According to r2SCAN meta-GGA, Cu2GeTeS2 in Cc (elements: metals) has a lowest antisite pair formation energy of 0.69 eV.
According to r2SCAN meta-GGA, L12 Ni3Pt has a lowest antisite pair formation energy of 0.29 eV.
At the r2SCAN meta-GGA level, Mn3Ni9Ga3Al in P4/mmm shows a lowest antisite pair formation energy of -0.03 eV.
According to r2SCAN meta-GGA, Tl2Cu2SnS4 in Ibam has a lowest antisite pair formation energy of 1.00 eV.
At the r2SCAN+rVV10 level, BaAg2SiS4 in I222 shows a lowest antisite pair formation energy of 1.46 eV.
At the r2SCAN meta-GGA level, NiSi2 in Fm-3m shows a lowest antisite pair formation energy of 1.89 eV.
According to r2SCAN meta-GGA, Fe2VSi in Fm-3m has a lowest antisite pair formation energy of 1.22 eV.
At the r2SCAN meta-GGA level, Sc5Ni2Bi in I4/mcm shows a lowest antisite pair formation energy of 1.16 eV.
At the r2SCAN+rVV10 level, BeCdSi2P4 in I-4 (elements: metals) shows a lowest antisite pair formation energy of -0.13 eV.
According to r2SCAN meta-GGA, ZrFeSi in Pnma (elements: metals) has a lowest antisite pair formation energy of 2.72 eV.
At the r2SCAN meta-GGA level, Ti3Al2O in P4_132 shows a lowest antisite pair formation energy of 2.80 eV.
At the r2SCAN meta-GGA level, Ca2RhSi2 in C2/m shows a lowest antisite pair formation energy of 1.83 eV.
According to r2SCAN meta-GGA, inverse Heusler Mn2CoSi in F-43m has a lowest antisite pair formation energy of -0.39 eV.
At the r2SCAN meta-GGA level, NbNiAs in Pnma shows a lowest antisite pair formation energy of 2.58 eV.
According to r2SCAN meta-GGA, Sr3Cu2Ge3 in Cmcm has a lowest antisite pair formation energy of 0.31 eV.
According to r2SCAN meta-GGA, BiCu3Se4 in I-42m has a lowest antisite pair formation energy of 0.74 eV.
According to r2SCAN meta-GGA, BaMn2P2 in I4/mmm (remark: another defect is cheaper) has a lowest antisite pair formation energy of 6.15 eV.
At the r2SCAN meta-GGA level, FeCo2Al8 in Immm shows a lowest antisite pair formation energy of 0.48 eV.
At the r2SCAN meta-GGA level, CoNiSi in Pnma shows a lowest antisite pair formation energy of -0.01 eV.
At the r2SCAN meta-GGA level, TbPd5Ge in P4/mmm shows a lowest antisite pair formation energy of 2.93 eV.
At the r2SCAN meta-GGA level, La6FeSn2 in Fm-3m (remark: another defect is cheaper) shows a lowest antisite pair formation energy of 2.51 eV.
At the r2SCAN meta-GGA level, ScAu2 in I4/mmm shows a lowest antisite pair formation energy of 3.21 eV.
According to r2SCAN meta-GGA, Ho2CuSi3 in Fmmm has a lowest antisite pair formation energy of 0.40 eV.
At the r2SCAN meta-GGA level, CuZn2InS4 in Pmn2_1 (elements: metals) shows a lowest antisite pair formation energy of 0.25 eV.